Calculated properties

compound	symmetry	method	N(EF) [per eV per atom]
tetragonal ScRu₂Ga	P4/mmm	DFT-r2SCAN	0.78